1. triclinic Rh7LaBa8F40 [P-1], (1-21) face: r²SCAN (remark: perhaps lowered by a distortion) surface energy 0.49 J m⁻²